Simulation summary

When MoO2Cl2 adsorbed on a full inhibitor layer of butyltrihydroxysilane (bound by Si(nBu)(OH)3 + OH* → SiC4H11O3* + H2O; 3.6 per nm²) on amorphous Al2O3 with 7.2 OH per nm² (1.11 nm² cell, gas at 10 Pa) is calculated with transition-state theory on ωB97M-V//r2SCAN+rVV10 (remark: not checked against measurements; one patch of a glass that a learned potential made; the slab has a lower form; with estimated vibrations), the log10 θeq of the intact molecule at 400 °C, neglecting reactions is -6.2.

We ran RPBE//rev-vdW-DF2 on atomic phosphorus adsorbed as a layer on Rh(111) (lateral cell area: 1.01 nm²) and found that its E_form per adsorbate (mean, 1.0 nm⁻², reference states PH₃(g), H₂(g)) is -1.78 eV, its E_form per adsorbate (mean, 4.0 nm⁻², reference states PH₃(g), H₂(g)) is -1.74 eV, its E_form per adsorbate (mean, 6.0 nm⁻², reference states PH₃(g), H₂(g)) is -1.66 eV, its E_form per adsorbate (mean, 7.9 nm⁻², reference states PH₃(g), H₂(g)) is -1.50 eV, its E_form per adsorbate (mean, 9.9 nm⁻², reference states PH₃(g), H₂(g)) is -1.22 eV and its E_form per adsorbate (mean, 11.9 nm⁻², reference states PH₃(g), H₂(g)) is -0.93 eV.

We ran LAK on tetragonal ZrGeTe (P4/nmm, no. 129) (DFT-r2SCAN optimised crystal structure) and found that its vF (Fermi-surface average) is 7.69 ×10⁵ m/s.

We ran rev-vdW-DF2 with HSE06 band edges on Cr on Zr's site in monoclinic ZrO2 (P21/c) (with the pure elements as reservoirs) (remark: not checked against measurements) and found that its midgap formation energy is 5.65 eV and its thermodynamically stable charge state at EF = E_VBM + Eg/2 is -1 e.

We ran r2SCAN meta-GGA on interstitial Mo in amorphous Ta₃₆Si₁₄N₅₀ (relaxed from the largest voids, site-averaged) (remark: a learned potential made the glass) and found that its QTAIM charge of Mo at the equilibrium position is 0.78 e, its Bader volume of Mo at rest is 14.9 Å^3, its Mo magmom, relaxed site is 0.1 μB and its d_min(Mo–X) at rest, X = any neighbouring atom is 2.11 Å.

We ran HISS on a peroxide center from intrinsic hole trapping in amorphous InGaZnO₄ (q = +2) (on atoms within a few Å of an O site at the VBM, initially bonded to Zn (1.91 Å), In (2.04 Å) and In (2.10 Å)) (remark: a learned potential made the glass; not checked against measurements, and a related check on crystals missed; one site in one model) and found that its (2+/0) charge transition level below the CBM is 2.04 eV and its (2+/0) charge transition level above the VBM is 1.39 eV.

We ran r2SCAN meta-GGA on SnO₂ (P42/mnm) doped on the Sn site at an atomic ratio Nb/(Nb+Sn) of 6.25% (1.7×10²¹ cm⁻³) (periodic charge-neutral doping, pristine r2SCAN lattice constants, SOC not included) (remark: not checked against measurements; dopant states pin the Fermi level, so the carrier count is an estimate) and found that its total spin moment per impurity is 0.77 μB, its magnetisation projected onto the Nb atom is 0.57 μB and its magnetic moment on the ligands of Nb is -0.05 μB.

When a substrate-free film of 7 cation layers cut parallel to (0001) from a wurtzite-type AlN crystal (P63mc) (bare surfaces) is calculated with PBEsol on r2SCAN+rVV10 geometries (remark: not checked against measurements; unsure, as the film's gap is nearly or fully closed in r2SCAN+rVV10; includes the effect of the field from its faces' net charge; it may have no barrier to the lower form; only metastable), the surface excess energy per unit area relative to the parent crystal, averaged over both sides is 3.658 J/m^2 and the total energy minus that of bulk wurtzite (B4, P63mc) is 543.5 meV per cation.

We ran HSE06 hybrid DFT on regular network Hf-O bond near the interface of a-InGaZnO₄ with an a-HfO₂ overlayer (2.3 Å into the amorphous HfO2 from interface 1, total charge 0, reaction: Hf-O + H2 → Hf-H + H-O) (remark: one path at one site in one model; not checked against measurements) and found that its IS energy referenced to the separated reactants, neutral site and gas-phase H₂ is 1.40 eV, its transition-state energy relative to the isolated neutral site and gas-phase H₂ is 1.77 eV and its FS energy referenced to the separated reactants, neutral site and gas-phase H₂ is 1.32 eV.

We ran RPBE on r2SCAN+rVV10 geometries on a short-circuited Cr(001)/BaTiO₃(001)/Cr(001) capacitor with a tetragonal P4mm film (16 cation planes thick, ending in TiO2 below and BaO above, bcc Cr strained to fit the film, single domain, polarized away from the top interface) (remark: not checked against measurements; an interface reacted; carriers spilled into the film in r2SCAN+rVV10, so barriers and fields reflect a pinned band edge, not the interface) and found that its out-of-plane electric field in the film (negative when opposite to the polarization) is 1.4 MV/cm.

When heavily phosphorus-doped 3C-SiC (F-43m) with 1.56% silicon-site substitution (7.6×10²⁰ cm⁻³) (periodic charge-neutral doping, pristine r2SCAN lattice constants, SOC not included) is calculated with LAK on r2SCAN geometries (remark: the same calculation in HSE06 missed its lab check), the EF − EV is 2.504 eV, the m*_opt (electrons) is 0.354 m0 and the intraband plasma frequency is 1.72 eV.

We ran r2SCAN-D4//ωB97X-D3(BJ) on the gas-phase dissociation Zr(MeCp)2Me → Zr(MeCp)2 + CH3 (remark: not checked against measurements) and found that its bond dissociation energy (BDE) at 0 K is 2.76 eV.

We ran r2SCAN meta-GGA on the Σ51 (1 1 10)[1-10] symmetric tilt grain boundary in bcc Ta and found that its shortest Ta-Ta contact is 2.59 Å.

When gaseous MoOI2 is calculated with ωB97M-V//PBE0-D3(BJ), the ground-state spin degeneracy, 2S+1 is 3.

When Cu on Mo's site in 3R-MoS2 (R3m) is calculated with DD-RSH-CAM (remark: a charge may not be stable; this method missed its lab check), the lower limit of the stable charge states is -3 e.

We ran spin-polarized r2SCAN+rVV10 on geometries relaxed without spin on an orthorhombic (Pca2_1) Hf₀.₅Zr₀.₅O₂(001) ferroelectric capacitor with Ti-terminated TiN(111) electrodes at zero bias (thickness: 10 cation planes, alloy: ordered, electrodes: TiN (B1) strained to the film, model: abrupt single-domain, P reference: cubic fluorite) (remark: the same calculation in HSE06 missed its lab check; the film became distorted at an interface) and found that its electron barrier Φe at the interface with negative bound polarization charge is 0.78 eV, its electron barrier height for polarization directed toward the interface is 0.48 eV, its hole Schottky barrier height with polarization pointing away from the interface is 3.80 eV and its p-type Schottky barrier with polarisation pointing towards the interface is 4.11 eV.

When heavily nitrogen-doped 3C-SiC (F-43m) with 0.926% carbon-site substitution (4.5×10²⁰ cm⁻³) (periodic charge-neutral doping, pristine r2SCAN lattice constants, SOC not included) is calculated with TASK on r2SCAN geometries (remark: the same calculation in HSE06 missed its lab check), the theoretical change in Eg with doping (host-like valence edge to host-like conduction edge) is -0.017 eV.

When SiHMe3 adsorbed on hydroxylated monoclinic HfO2(-111), with 2.3 terminal OH, 2.3 bridging OH and 2.3 H2O per nm² (intact molecule, surface coverage 0.76 nm^-2) is calculated with HSE06-D3//r2SCAN+rVV10 (remark: not checked against measurements), the binding energy to the surface (negative if bound) is -0.80 eV.

When the gas-phase dissociative ionization e⁻ + GaMeBr2 → GaBr2 + CH3⁺ + 2 e⁻ is calculated with PBE0-D3(BJ)//ωB97X-D3(BJ) (remark: not checked against measurements), the reaction threshold energy from thermochemistry at 0 K is 13.00 eV.

When Mo(C₆H₆)₂* on the Mo/N-terminated β-Mo₂N(001) surface is calculated with detailed balance with unit sticking on rev-vdW-DF2 (remark: this method missed its lab check on binding energies), the log10 of the rate constant for desorption in s⁻¹ at 200 °C is -1.3, the log10 of the rate constant for desorption in s⁻¹ at 300 °C is 1.9 and the log10 of the rate constant for desorption in s⁻¹ at 400 °C is 4.2.

We ran transition-state theory on r2SCAN+rVV10 on the reaction [C6H5N]H* + Hf(OtBu)4 → [C6H5N]Hf(OtBu)3* + tBuOH (Hf(OtBu)4 = tetrakis(tert-butoxo)hafnium) at a full inhibitor layer of aniline (bound by aniline → C6H6N* + ½ H2; 1.9 per nm²) on pristine Ru(0001) (A = 1.57 nm², P = 10 Pa) (remark: not checked against measurements; with estimated vibrations) and found that its log10 of the net turnover frequency in s⁻¹ at 150 °C, neglecting competing reactions is 0.7, its log10 of the net turnover frequency in s⁻¹ at 250 °C, neglecting competing reactions is -0.2 and its log10 of the net turnover frequency in s⁻¹ at 350 °C, neglecting competing reactions is -0.8.

We ran DFT-LDA on perovskite NaTaO3 (stress-free, space group Pnma, pseudocubic axes a ≤ b ≤ c) (remark: the same calculation in PBEsol on the r2SCAN+rVV10 structure missed its lab check) and found that its electronic contribution to the permittivity along a is 5.32, its high-frequency relative permittivity ε∞ in the b direction is 5.32 and its cc component of the high-frequency dielectric tensor ε∞ is 5.31.

We ran scalar-relativistic MP2 on the isolated neutral Co–Bi diatomic system (lowest state found, head-on (180° c.m. scattering), c.m. energies) (remark: not checked against measurements; lacks spin-orbit coupling, which matters here; less sure, as one determinant describes the pair poorly; far from CCSD(T), as second order isn't enough) and found that its minimum approach distance at an energy of 30 eV is 1.399 Å.

We ran rev-vdW-DF2//r2SCAN+rVV10 on the reaction Sn* + 4 F* + 2 SiCl4(g) → Sn vacancy + SnF2Cl2(g) + 2 SiFCl3(g) at a top Sn atom (originally bonded to 5 O and 1 F) on fluorine-terminated rutile SnO₂(110) at 9.3 F nm⁻² (A = 1.29 nm² per surface cell) (remark: r2SCAN+rVV10 missed its lab check on which materials etch; sensitive to the slab's thickness) and found that its overall reaction energy per atom removed is 2.94 eV.